According to PBEsol, the neutral $\mathrm{Se_{Mg}}$ defect in a sheet of MgNSe$_3$ (30-atom cell) (remark: doubtful) has a vacuum work function of 4.97 eV. According to MS2, Nb substituting for Hf (15-fold site) in Hf5Ga3 (P63/mcm) (10% Nb) has a density of states within about 0.4 eV of the Fermi energy of 0.651 states/eV per atom. In the lab, Ta2O5 (phase not stated) shows an electron affinity of 3.3 eV. According to PBEsol, the (010) face of orthorhombic tantalum pentoxide (Ta$_2$O$_5$) (Cmmm) (19.5 Å film) has an E$_{vac}$ − E$_{CBM}$ of 4.71 eV. According to r2SCAN, the (100) surface of epsilon-Cu3Sn (Pmmn) (8.5 Å film) has a density of states within about 0.2 eV of the Fermi energy of 0.314 states/eV per atom. At the r2SCAN level, K2SnAs2 (C2/c) shows a cell parameter a of 10.03 Å, a unit cell dimension b of 13.52 Å and a c-axis length of 6.926 Å. According to PET-OMat-S+D3(BJ) (machine-learned potential), a neutral La interstitial in hexagonal La2O3 (P-3m1) (30-atom cell, La-rich) has an E$_f$ of 4.99 eV. At the r2SCAN level, the $\mathrm{Y_{Sr}}$ defect in tetragonal SrPd$_2$As$_2$ (I4/mmm) (1 in 5) shows a substitution energy E$_{sub}$ of -0.06 eV. At the PBE level, the (110) face of cubic RuFe (Pm$\bar{3}$m) (6.3 Å film) shows a vacuum work function of 4.85 eV. According to LDA, the (010) face of orthorhombic Ta$_2$GeTe (Imm2) (7.2 Å film) (remark: doubtful: it includes the strain energy of another functional's geometry) has a surface energy γ of 2.04 J/m^2. According to r2SCAN, monoclinic AuIn$_2$Sb$_2$ (P2/c) has a density of states within about 0.2 eV of the Fermi energy of 0.328 states/eV per atom. At the PBEsol+D3 level, the (11$\bar{2}$0) face of rhombohedral In$_2$PAs (R3m) (4.2 Å film) (remark: doubtful: it includes the strain energy of another functional's geometry) shows a surface energy γ of 0.64 J/m^2. At the PET-MAD-S 1.6 (machine-learned potential) level, substitutional vanadium in bcc molybdenum (1 in 32) shows a substitution energy E$_{sub}$ of -0.51 eV. At the PBEsol level, the neutral $\mathrm{V_{Zr}}$ defect (site 2 of 2) in monoclinic HfZr$_2$TiO$_8$ (Pm) (24-atom cell, from the pure elements) shows an E$_f$ of 16.72 eV. According to HSE06, a neutral O vacancy (next to 4 Cr) in a sheet of Cr3AlO4Cl4 (24-atom cell) has a calculated widest band gap in the vicinity of the Fermi level of 1.702 eV, a calculated energy gap between occupied and unoccupied states of 1.702 eV, a total magnetization of the cell of 18 Bohr magnetons and a highest spin moment of any atom of 2.951 Bohr magnetons. According to PBE, the (110) face of Heusler TiCo$_2$Sn (6.5 Å film) has a net magnetization of 0.01 μB/atom. According to PBE, the (110) face of zinc-blende hafnium carbide (10.7 Å film) has an average distance from each atom to its closest neighbor of 2.140 Å, a z$_{max}$ − z$_{min}$ of the slab's atomic positions of 8.799 Å and a shortest interatomic distance d$_{min}$ of 2.108 Å. At the PET-MAD-S 1.6 (machine-learned potential) level, tetragonal HfTeH$_2$ (P4/mmm) shows an atomic volume of 21.1 Å³ per atom. According to PET-OMat-S+D3(BJ) (machine-learned potential), the neutral $\mathrm{H_{i}}$ defect in trigonal Pb$_2$ClI$_3$ (P3m1) (36-atom cell, from the pure elements) has an E$_f$ of 1.45 eV. According to PBE, the $\mathrm{In_{Cd}}$ defect (site 2 of 2) in trigonal CdZnS$_2$ (P3m1) (1 in 8) has a calculated widest band gap in the vicinity of the Fermi level of 1.134 eV and a calculated energy gap between occupied and unoccupied states of 0.000 eV. At the PBE level, rhombohedral perovskite BiAlO$_3$ shows an atomic volume of 11.4 Å³ per atom. At the SevenNet-0 (machine-learned potential) level, Y substituting for Ba in cubic BaSnO3 (Pm-3m) (1 in 7) shows a substitution energy E$_{sub}$ of -0.49 eV. According to PBEsol, monoclinic In$_6$Sn (C2/m) has an atomic volume of 25.8 Å³ per atom. At the PBEsol level, a (11-20) film of CaSi2 (about 12 Å thick, with La for the outermost Ca) shows a density of states within about 0.2 eV of the Fermi energy of 0.293 states/eV per atom. According to rev-vdW-DF2, a 2D form of monoclinic Sn$_3$PtSe$_8$ (C2/m) (1 layer) has a calculated electronic band gap of 0.85 eV.